Simulation summary

Task: estimate the HSE result for a (1 0 1)-oriented surface of GaHf₄Zn (space group P4/mcc) (slab thickness = 8.1 Å).
Answer: density of states within about 0.2 eV of the Fermi level 0.756 states/eV per atom

Q: What does r²SCAN give for a (10-10)-oriented surface of Mg₆PdRh₂ (space group P-3m1) (slab thickness = 7.8 Å)?
A: The density of states within about 0.2 eV of the Fermi level is 0.393 states/eV per atom.

Q: What does MS-B86bl give for GdGe₂Pt₂ (space group P4/nmm)?
A: The density of states within about 0.2 eV of the Fermi level is 0.508 states/eV per atom, the spin polarisation near the Fermi level is -7.98 % and the largest spin moment on one atom is 6.886 μB.

Task: estimate the LDA result for the (001) surface of YZn3 (space group Pnma) (9.9 Å film).
Answer: density of states within about 0.2 eV of the Fermi level 0.696 states/eV per atom

Task: estimate the GGA-PBEsol result for a slab model of the (110) surface of AlCa₂Sr (thickness t ≈ 8 Å (ordered-cell indices)).
Answer: density of states within about 0.2 eV of the Fermi level 0.956 states/eV per atom

Q: What does HSE03 give for a (1 1 0)-oriented surface of MgScZr₂ (space group P4mm) (slab thickness = 8.9 Å)?
A: The density of states within about 0.2 eV of the Fermi level is 1.243 states/eV per atom.

Task: estimate the GGA-PBEsol result for the (101) surface of BaFe2Se4 (space group I4/m) (4.3 Å film) (remark: not the ground state; doubtful).
Answer: density of states within about 0.2 eV of the Fermi level 1.168 states/eV per atom

Task: estimate the HSE result for the (100) surface of AgAl3 (space group P4/nmm) (10.1 Å film).
Answer: density of states within about 0.2 eV of the Fermi level 0.365 states/eV per atom

Task: estimate the GGA-PBEsol result for a (1 1 0)-oriented surface of Ag₂CaSe₄Te (space group Imma) (slab thickness = 14.1 Å).
Answer: density of states within about 0.2 eV of the Fermi level 0.342 states/eV per atom

Task: estimate the GGA-PBEsol result for a (1 1 0)-oriented surface of BiGa₂In₆ (space group C2/m) (slab thickness = 8.5 Å).
Answer: density of states within about 0.2 eV of the Fermi level 0.406 states/eV per atom

Task: estimate the r2SCAN+SOC result for a (1 1 0)-oriented surface of Ba₃Ga₂ (space group C2/c) (slab thickness = 6.1 Å).
Answer: density of states within about 0.2 eV of the Fermi level 0.910 states/eV per atom

Task: estimate the r²SCAN result for a (1 1 0)-oriented surface of Ga₂LaY (space group P4/mmm) (slab thickness = 15.3 Å).
Answer: density of states within about 0.2 eV of the Fermi level 0.523 states/eV per atom

Task: estimate the LDA result for a (10-11)-oriented surface of In₄PdPt₂ (space group R-3m) (slab thickness = 7.2 Å) (remark: doubtful: the k-mesh, or the interpolation on it, may be too coarse).
Answer: density of states within about 0.2 eV of the Fermi level 0.416 states/eV per atom

Task: estimate the r²SCAN result for a (0 1 0)-oriented surface of Cu₂Ni₃Sn₂ (space group Cm) (slab thickness = 3.9 Å).
Answer: density of states within about 0.2 eV of the Fermi level 0.835 states/eV per atom

Task: estimate the GGA-PBEsol result for the (11-20) surface of WMo2AlN4 (space group P3m1) (4.4 Å film) (remark: doubtful: a missing or small moment may come from starting with too little spin, or none).
Answer: density of states within about 0.2 eV of the Fermi level 0.283 states/eV per atom

Q: What does rev-vdW-DF2 give for a (11-20)-oriented surface of AuPd₃Sn₆ (space group R-3m) (slab thickness = 6.6 Å) (remark: doubtful)?
A: The density of states within about 0.2 eV of the Fermi level is 0.520 states/eV per atom.

Q: What does r2SCAN+SOC give for a (1 0 1)-oriented surface of LaSc₅Zn₄ (space group P4/mmm) (slab thickness = 13.1 Å)?
A: The density of states within about 0.2 eV of the Fermi level is 1.036 states/eV per atom.

Q: What does r²SCAN give for a (1 0 0)-oriented surface of Pt₅W (space group Cmmm) (slab thickness = 3.9 Å)?
A: The density of states within about 0.2 eV of the Fermi level is 0.829 states/eV per atom.

Q: What does HSE give for the (11-20) surface of Ru2CoNi2Al3 (space group R3m) (10.2 Å film) (remark: doubtful: the cells may be in different spin or electronic states, so their differences needn't come from the stated change)?
A: The density of states within about 0.2 eV of the Fermi level is 0.211 states/eV per atom and the spin polarisation near the Fermi level is 23.45 %.

Task: estimate the HSE12s result for the (001) surface of Ru5PdGa6 (space group Immm) (6.4 Å film) (remark: doubtful).
Answer: density of states within about 0.2 eV of the Fermi level 0.465 states/eV per atom

Task: estimate the GGA-PBEsol result for a slab model of the (100) surface of Al₈Mo₂Nb (ca. 14 Å thick, in the ordered crystal's own setting, outermost Al sites occupied by Co).
Answer: density of states within about 0.2 eV of the Fermi level 0.552 states/eV per atom, spin polarisation near the Fermi level 2.63 % and largest spin moment on one atom 0.950 μB

Task: estimate the r²SCAN result for Ca₃Ge₂In₃Ir (space group P-62m).
Answer: density of states within about 0.2 eV of the Fermi level 0.603 states/eV per atom

Q: What does HSE give for a (1 0 0)-oriented surface of Ag₂In₃ (space group C2/m) (slab thickness = 9.0 Å)?
A: The density of states within about 0.2 eV of the Fermi level is 0.339 states/eV per atom.

Task: estimate the GGA-PBEsol result for ZrPd4Zn5 (space group P4/mmm).
Answer: density of states within about 0.2 eV of the Fermi level 0.412 states/eV per atom

Q: What does LDA give for Ti6In2O (space group P-3m1)?
A: The density of states within about 0.2 eV of the Fermi level is 1.128 states/eV per atom.

Task: estimate the HSE03 result for the (001) surface of CeAgSi2 (space group Cmcm) (8.3 Å film).
Answer: density of states within about 0.2 eV of the Fermi level 0.367 states/eV per atom, spin polarisation near the Fermi level -1.47 % and largest spin moment on one atom 0.984 μB

Task: estimate the GGA-PBEsol result for the (100) surface of Ni4Cu3 (space group I4/mmm) (3.7 Å film).
Answer: density of states within about 0.2 eV of the Fermi level 1.112 states/eV per atom, spin polarisation near the Fermi level -65.36 % and largest spin moment on one atom 0.737 μB

Task: estimate the r2SCAN+rVV10+SOC result for Ag₄La₅Y (space group P4/mmm).
Answer: density of states within about 0.2 eV of the Fermi level 1.034 states/eV per atom

Task: estimate the GGA-PBEsol result for a (1 1 0)-oriented surface of HfN₅Ti₄ (space group I4/mmm) (slab thickness = 8.6 Å).
Answer: density of states within about 0.2 eV of the Fermi level 0.475 states/eV per atom

Task: estimate the r²SCAN result for a (1 1 0)-oriented surface of Z-phase CrNNb (slab thickness = 4.2 Å).
Answer: density of states within about 0.2 eV of the Fermi level 0.545 states/eV per atom

Task: estimate the optPBE-vdW result for the (11-20) surface of Mn6CN2 (space group P-31m) (9.4 Å film).
Answer: density of states within about 0.2 eV of the Fermi level 0.932 states/eV per atom, spin polarisation near the Fermi level 2.04 % and largest spin moment on one atom 2.988 μB

Task: estimate the r²SCAN result for a (10-10)-oriented surface of MgSr₅ (space group P-62m) (slab thickness = 12.1 Å) (remark: doubtful).
Answer: density of states within about 0.2 eV of the Fermi level 0.973 states/eV per atom